When Pd1 Pt1 V6 (Pm$\bar{3}$) is calculated with r2SCAN meta-GGA, the largest spin moment within a sphere is 0.82 μB.
We ran r2SCAN+rVV10 on Br3 Cl1 Pu1 (Imma) and found that its largest spin moment within a sphere is 4.06 μB and its best other order less best altermagnet is -2.3 meV per magnetic atom.
We ran r2SCAN meta-GGA on ScTi2Zn2 (C2/m) and found that its largest spin moment within a sphere is 0.74 μB.
When SrCrN2 (P21/c) is calculated with r2SCAN meta-GGA, the largest spin moment within a sphere is 1.14 μB and the best other order less best altermagnet is -186 meV per magnetic atom.
We ran r2SCAN+U on Bi1 Cr2 O8 Sb1 (Cmmm) and found that its largest spin moment within a sphere is 2.42 μB.
We ran r2SCAN+U on Fe2 Mo3 Na1 O12 (P$\bar{1}$) and found that its largest spin moment within a sphere is 3.99 μB.
When Fr1 I3 Ni1 (P6$_3$/mmc) is calculated with r2SCAN+U+rVV10, the largest spin moment within a sphere is 1.54 μB and the best other order less best altermagnet is -2.6 meV per magnetic atom.
We ran r2SCAN+U on Cl8 Li5 V1 (Cmmm) and found that its largest spin moment within a sphere is 1.76 μB.
We ran r2SCAN+U on Fe1 K4 O4 (P$\bar{1}$) and found that its largest spin moment within a sphere is 3.06 μB.
We ran r2SCAN meta-GGA on Ba4 Gd1 O12 Tc3 (C2/m) and found that its largest spin moment within a sphere is 6.82 μB.
When Cr1 Se2 (R3m) is calculated with r2SCAN+rVV10, the largest spin moment within a sphere is 2.16 μB.
When Ir2 Ni1 (P$\bar{3}$m1) is calculated with r2SCAN meta-GGA, the largest spin moment within a sphere is 0.64 μB.
We ran r2SCAN meta-GGA on Eu1 Zn2 (Imma) and found that its largest spin moment within a sphere is 6.82 μB.
When Cu1 Ni1 Sc6 (I4/mmm) is calculated with r2SCAN meta-GGA, the largest spin moment within a sphere is 0.63 μB.
When ZrFe (Pm-3m) is calculated with r2SCAN meta-GGA, the largest spin moment within a sphere is 1.48 μB.
We ran r2SCAN+U on Fe3 O8 Rh1 Zn2 (R$\bar{3}$m) and found that its largest spin moment within a sphere is 4.01 μB.
We ran r2SCAN meta-GGA on Co1 Hf6 Rh5 (Cmmm) and found that its largest spin moment within a sphere is 1.63 μB.
When Ba2 O6 Os1 Sr1 (I4/m) is calculated with r2SCAN meta-GGA, the largest spin moment within a sphere is 0.85 μB.
When spinel Ni$_2$GeO$_4$ is calculated with r2SCAN+U, the largest spin moment within a sphere is 1.70 μB and the best other order less best altermagnet is -12 meV per magnetic atom. As measured, it has an ordered moment of 2.2 μB (cubic, for Ni, 4.2 K).
We ran r2SCAN meta-GGA on Ag2 Cr2 Mn1 S6 (C2/m) and found that its largest spin moment within a sphere is 3.11 μB.
When RbFeF4 (Pmmn) is calculated with r2SCAN+U, the largest spin moment within a sphere is 4.02 μB and the best other order less best altermagnet is -0.5 meV per magnetic atom.
We ran r2SCAN meta-GGA on Ag1 As2 O7 Pd1 (C2) and found that its largest spin moment within a sphere is 0.62 μB.
When F8 Ir2 Ni1 (C2/m) is calculated with r2SCAN+U, the largest spin moment within a sphere is 1.76 μB.
When B2 Ge1 Ni2 O6 (R$\bar{3}$) is calculated with r2SCAN+U+rVV10, the largest spin moment within a sphere is 1.69 μB.
We ran r2SCAN+rVV10 on SrEuBi4 (Amm2) and found that its largest spin moment within a sphere is 6.86 μB.
When Cl1 Cu2 H3 O3 (P2$_1$/c) is calculated with r2SCAN+U, the largest spin moment within a sphere is 0.73 μB, the mean spin splitting in the top 1 eV of filled states is 0.031 eV and the mean spin splitting in the bottom 1 eV of empty states is 0.016 eV.
When Cu3 F8 K1 (C2/m) is calculated with r2SCAN meta-GGA, the largest spin moment within a sphere is 1.14 μB.
We ran r2SCAN+U+rVV10 on Ni2 O7 Se2 (Cm) and found that its largest spin moment within a sphere is 1.69 μB, its mean spin splitting in the top 1 eV of filled states is 0.054 eV, its mean spin splitting in the bottom 1 eV of empty states is 0.057 eV and its best other order less best altermagnet is 0.0 meV per magnetic atom.
When Cl1 H2 Np1 O2 (P2$_1$/m) is calculated with r2SCAN+U, the largest spin moment within a sphere is 3.50 μB.
When Ba3 Fe1 O9 Ru2 (P6$_3$mc) is calculated with r2SCAN+U, the largest spin moment within a sphere is 3.84 μB, the mean spin splitting in the top 1 eV of filled states is 0.001 eV, the mean spin splitting in the bottom 1 eV of empty states is 0.002 eV, the largest spin polarisation of a current is 0.0 % and the best other order less best altermagnet is 12 meV per magnetic atom.
When Ba3 O9 Pu1 Zr2 (P$\bar{3}$m1) is calculated with r2SCAN+U, the largest spin moment within a sphere is 3.53 μB.
We ran r2SCAN+U on Ba3 O5 V1 (P4/ncc) and found that its largest spin moment within a sphere is 0.72 μB, its mean spin splitting in the top 1 eV of filled states is 0.000 eV, its mean spin splitting in the bottom 1 eV of empty states is 0.002 eV and its best other order less best altermagnet is 0.1 meV per magnetic atom.